When trigonal Cd3Hg3S4Te2 (P3m1) is calculated with r2SCAN (remark: without LO-TO splitting), the top optical phonon is 277 cm⁻¹.
When orthorhombic ZrHfNiSi3 (Amm2) is calculated with LDA, the energy of formation is -0.58 eV per atom.
When CoNi2Ga (P4/mmm) is calculated with r2SCAN+rVV10, the volume is 11.2 Å³ per atom.
When cubic ordered Hf0.25Ti0.75RhAs (P-43m) is calculated with PBEsol, the bulk modulus is 171 GPa.
When cubic ZrFeRhGa (F-43m) (at 9 GPa) is calculated with SCAN, the calculated band gap is 0.34 eV.
We ran PBEsol on tetragonal Ge2ClF5 (I4mm) (remark: without LO-TO splitting) and found that its top optical phonon is 578 cm⁻¹.
We ran MACE-MPA-0 (machine-learned potential) on rhombohedral Al6Si5 (R-3c) (-1.6% biaxial strain in the (0001) plane) and found that its lowest optical phonon at the zone centre (negative if imaginary) is 62.70 cm⁻¹.
When tetragonal Zr3Cu2 (I4/mmm) is calculated with mBEEF, the density of states within about 0.2 eV of the Fermi level is 0.754 states/eV per atom.